DFT results

formula & space group & system & functional & remark & result & observed \\
\hline
HfZrGe2O8 & I-4 & +0.5% uniaxial strain along [110] & PBE & - & strain energy per atom 0.183 meV/atom; longitudinal stress in uniaxial tension (+) or compression (−) 1.307 GPa & - \\
trigonal Te & P3221 & -1.6% uniaxial strain along [11-20] & PBEsol & - & calculated band gap E$_{g}$ 0.0 eV & unstrained Te (hexagonal, P3121): band gap 0.34 eV \\
MgCd4Te5 & Imm2 & - & MACE-MPA-0 (machine-learned potential) & - & bulk modulus K 33 GPa & - \\
monoclinic Mg$_{2}$SnGeO$_{4}$ & Cm, No. 8 & -3% uniaxial strain along [100], other dimensions held & rev-vdW-DF2 & - & average nearest-neighbour interatomic distance 2.064 Å; minimum distance from Ge to its nearest neighbors 1.924 Å; longest Ge–X distance (X = first-shell neighbor) 2.258 Å & - \\
trigonal Mg$_{3}$Zn$_{5}$O$_{8}$ & P3m1, No. 156 & P3m1 order with 12% unlike pairs & HSE06 & - & calculated minimum direct band gap 2.872 eV & - \\
ScB2N3 & Fmm2 & - & rVV10 & - & hole effective mass (harmonic mean over directions) 1.274 m_e & - \\
cubic Mn$_{3}$Ga & Fm$\bar{3}$m, No. 225 & +1% biaxial strain in the (001) plane, other dimensions held & SevenNet-l3i5 (machine-learned potential) & not the ground state & strain energy per atom 0.810 meV/atom; mean in-plane stress σ$_{∥}$ (positive = tensile) 1.040 GPa & - \\
trigonal YAlN$_{2}$ & P3m1, No. 156 & - & HSE06 & - & calculated band gap E$_{g}$ 2.9 eV & - \\